DFT results

With LAK on r2SCAN geometries, we obtain for a Zn atom (bonded to 5 O at 2.01 to 2.15 Å) in amorphous indium zinc oxide with an atomic In:Zn ratio of 1:5 (melt-quench model no. 2, without defects) (remark: such values missed their lab check; a learned potential made the glass) a nuclear quadrupole coupling constant C_Q of ⁶⁷Zn of 16.6 MHz.